First-principles data

initially clean Cu(111) after adsorption of 18.2 N atoms per nm², removal of one surface atom as Cu(g), 0.66 nm² cell
functional: RPBE//r2SCAN+rVV10
remark: not checked against measurements; a rebuilt layer, which a real surface needn't reach; an upper bound
removal energy at the easiest site found, with any ligands taken from the surface: 2.60 eV

N + Ba system (two neutral atoms in free space), lowest electronic state found, positive if the Ba end is positive
functional: scalar-relativistic r2SCAN
dipole moment μ at an interatomic distance of 1.8 Å: 6.40 D

Al0.25Ga0.75N capped with Si3N4 on its polar surfaces, N atom (bonded to 1 Al at 1.89 Å and 3 Ga at 1.95 Å; 1.4 Å into the Al0.25Ga0.75N from the interface at the metal face (0001) of Al0.25Ga0.75N) in a stack
functional: PBEsol ΔSCF on HSE06 geometries
remark: atoms' shifts narrowly missed their lab check; one small model of the interface
ΔBE(N 1s) vs. the Al0.25Ga0.75N interior mean: -0.05 eV
initial-state (IS) term of the N 1s core-level shift (CLS) with the mean line inside the Al0.25Ga0.75N set to zero: -0.05 eV
screening contribution to the N 1s binding energy shift relative to the average in the Al0.25Ga0.75N interior: 0.00 eV

hydroxylated α-cristobalite SiO2(101) (4.9 OH/nm², single silanols), etch step (*O)SiF3 + PF5(g) → *OPF4 + SiF4(g) (PF5 breaking the last Si-O back bond; once the site has reacted with 2 HF), 1.63 nm² cell
functional: HSE06-D3(BJ)//r2SCAN+rVV10 with a ωB97M-V cluster correction
remark: not checked against measurements
energy of adsorption before reaction (negative = favourable): -0.34 eV
E_rxn (non-interacting products minus non-interacting reactants): -0.15 eV
reaction energy from separated reactants to adsorbed products: -0.39 eV
energy required to desorb the volatile reaction product: 0.24 eV

a-InGaZnO (In:Ga:Zn = 2:1:3), In atom (bonded to 5 O; 3.08 Å from the defect) (the lower in shift of 2 such) at an O vacancy holding one H (charge -1; as H on metal; the missing O was bonded to 1 In, 2 Ga and 1 Zn; nearest metals Ga at 1.3 Å, In at 1.7 Å, Zn at 2.7 Å, Ga at 3.1 Å and Zn at 3.3 Å)
functional: DFT-r2SCAN
remark: not checked against measurements; a learned potential made the glass; metals trap two of the electrons, and in HSE06 such forms are almost never as stable as charge +1; without the cell's charged background, about 0.2 eV higher per unit of positive charge; with the core hole its sign may differ
In 1s BE shift (initial state only) vs. mean In BE of the defect-free film: -0.04 eV
initial-state In 1s core-level shift (CLS) from the same atom's binding energy in the pristine structure: -0.20 eV

amorphous Al2O3 with 7.2 OH/nm², reaction O-H* + AlMe2(OiPr) → O-AlMe2* + iPrOH (AlMe2(OiPr) = isopropoxodimethylaluminium) at a full inhibitor layer of acetic acid (bound by AcOH + OH* → C2H3O2* + H2O; 5.4 per nm²), less one molecule per cell,, 1.11 nm² cell, gas at 10 Pa
functional: transition-state theory on optB88-vdW//r2SCAN+rVV10
remark: not checked against measurements; one patch of a glass that a learned potential made; the reference layer relaxed to a lower form; the slab has a lower form; with estimated vibrations
common logarithm of the net per-site reaction rate in s⁻¹ at 150 °C, competition from other reactions ignored: -6.5
common logarithm of the net per-site reaction rate in s⁻¹ at 250 °C, competition from other reactions ignored: -4.1
common logarithm of the net per-site reaction rate in s⁻¹ at 350 °C, competition from other reactions ignored: -4.1

diamond cubic silicon, V_{Si}-H_{i} associate, charge 0, Cs symmetry, local vibrational mode: the 3rd highest of 3, a bend or wag of H across its bond to Si
functional: DFT-r2SCAN
harmonic frequency ω: 590 1/cm
vibrational wavenumber in the harmonic approximation using a cell with 64 sites and a single k point: 590 1/cm

pristine am-InGaZnO4 surface, surface Zn atom (bonded to 3 O, and to N of the adsorbate; 1.6 Å below the adsorbate-free surface's top heavy atom) beside reacted ZrCp(NMe2)3 (split into C9H17N2Zr (on O and Zn) and C2H6N (on Ga)), coverage 0.86 per nm²
functional: PBEsol ΔSCF on r2SCAN+rVV10 geometries
remark: its lab check passed, but had no case like this; one small patch, and a learned potential made the glass; its calibration, in a metal, may not carry over; other products may be lower
EB(Zn 2p3/2) (adsorbate-free surface E_vac = 0, calibrated to one experimental line): 1026.94 eV